First-principles data

PBEsol on r2SCAN geometries predicts that Mg at an Ti site in a-TiSi (mean over sites) (remark: not checked against measurements; a learned potential made the glass; sites were chosen for an easy hop of the host's atom) has a binding energy to a neighbouring Ti vacancy (positive if they attract) of 0.09 eV. r²SCAN predicts that Re on Ti's site in amorphous Ti35Al15N50 (mean over sites) (remark: not checked against measurements; a learned potential made the glass; some hops differ from the host atom's; some hops don't start from their lowest state; sites were chosen for an easy hop of the host's atom) has a binding energy to a neighbouring Ti vacancy (positive if they attract) of -0.03 eV and an activation energy of the vacancy hop relative to Ti's own (barrier difference less binding) of 0.23 eV. PBEsol on r2SCAN geometries gives Li on Ti's site in amorphous Ti42C17N41 (mean over sites) (remark: not checked against measurements; a learned potential made the glass; only 1 site gave a value; sites were chosen for an easy hop of the host's atom) a binding energy to a neighbouring Ti vacancy (positive if they attract) of 0.36 eV and an activation energy of the vacancy hop relative to Ti's own (barrier difference less binding) of -1.14 eV.